DFT results

amorphous indium gallium zinc oxide with an atomic ratio of In:Ga:Zn = 3:2:1, Ga atom (neighbours O at 1.79, 1.84, 1.87 and 1.87 Å; nearest metal Ga at 3.08 Å; 2.82 Å from the defect) at interstitial H (charge +1; as a hydroxyl; nearest metals Ga at 2.4 Å, In at 2.6 Å, Zn at 2.6 Å, Ga at 2.8 Å and In at 3.1 Å) by HSE06 on r2SCAN geometries (remark: such values missed their lab check; a learned potential made the glass; the sign means little, as η is near 1) -> ⁷¹Ga NMR quadrupolar coupling parameter C_Q -14.6 MHz, quadrupolar asymmetry 0.91
gaseous MoCp(CO), name: carbonyl(cyclopentadienyl)molybdenum by PBE0-D3(BJ)//ωB97X-D3(BJ) (remark: not checked against measurements; a ground state's spin is unsure) -> electron affinity (vertical) 0.66 eV, adiabatic electron affinity EA_ad 0.77 eV, vertical detachment energy of the anion 1.16 eV
magnesium–krypton neutral-atom pair in isolation, head-on approach along the lowest potential curve found, at the stated c.m. energy by scalar-relativistic PBE0 (remark: not checked against measurements) -> turning-point distance for a collision energy of 1 eV 2.440 angstrom, turning-point distance for a collision energy of 3 eV 2.018 angstrom, turning-point distance for a collision energy of 10 eV 1.634 angstrom, turning-point distance for a collision energy of 30 eV 1.316 angstrom, turning-point distance for a collision energy of 100 eV 0.964 angstrom, turning-point distance for a collision energy of 300 eV 0.708 angstrom
monoclinic HfO₂, V_O-La_Hf associate, O site, CN = 3 (Hf), d_avg = 2.08 Å, M = 1 μB (q = +2), 0 μB (q = +1) by HSE (remark: the host also self-traps holes; from an extrapolated curve; such barriers missed their lab check, and real ones can be far lower) -> classical barrier for hole capture at charge state +1 (configuration-coordinate diagram) 0.22 eV, Marcus barrier for hole capture in charge state +1 0.24 eV